## Si(100)-(2×1) with one OH and one H coadsorbed on each dimer in a non-alternating arrangement along the row, Cl atom (bonded to In; one of 3 alike) of intact adsorbed InCl3, surface coverage 0.85 nm⁻²
r2SCAN+rVV10 results
remark: the surface is metastable, as it has a lower form
d(Cl–In): 2.32 angstrom
perpendicular height above the outermost heavy atom of the adsorbate-free substrate: 3.2 angstrom